Computed values

r2SCAN gives PbCuSr (space group I41md) (remark: without LO-TO splitting) a highest optical phonon frequency at Γ of 170 cm⁻¹.

Stillinger-Weber (force field) gives ordered Cd0.5Hg0.5Se0.5Te0.5 (space group Pm) (+1.6% strain along [001], no Poisson relaxation) (remark: without LO-TO splitting) a highest optical phonon frequency at Γ of 230 cm⁻¹.

PET-MAD-S 1.6 (machine-learned potential) predicts that Y6C3Se2S (space group C2/m) (+1.5% (001) biaxial strain) (remark: without LO-TO splitting) has a highest optical phonon frequency at Γ of 448 cm⁻¹.

PBEsol gives ordered InP0.2As0.8 (space group R3m) (remark: without LO-TO splitting) a highest optical phonon frequency at Γ of 308 cm⁻¹.

r2SCAN predicts that ordered Sn0.5Ge0.5S2 (space group I-4) (+1.5% (100) biaxial strain) (remark: without LO-TO splitting) has a highest optical phonon frequency at Γ of 389 cm⁻¹.

optB88-vdW predicts that GaZnNiRu (space group F-43m) (remark: without LO-TO splitting) has a highest optical phonon frequency at Γ of 231 cm⁻¹.

r2SCAN gives YNiB2 (space group Amm2) (remark: without LO-TO splitting) a highest optical phonon frequency at Γ of 1022 cm⁻¹.

HSE06 gives PtK4P2S8 (space group P-1) (remark: without LO-TO splitting) a highest optical phonon frequency at Γ of 608 cm⁻¹.

r2SCAN gives Sn2Au2Sr (space group P21/m) (remark: without LO-TO splitting) a highest optical phonon frequency at Γ of 167 cm⁻¹.

HSE06 gives AgLaTe (space group P4/nmm) (remark: without LO-TO splitting) a highest optical phonon frequency at Γ of 142 cm⁻¹.

r2SCAN gives NiCo2Si3P6 (space group C2) (remark: without LO-TO splitting) a highest optical phonon frequency at Γ of 525 cm⁻¹.

PBEsol gives AgPN2 (space group I-42d) (remark: without LO-TO splitting) a highest optical phonon frequency at Γ of 1062 cm⁻¹.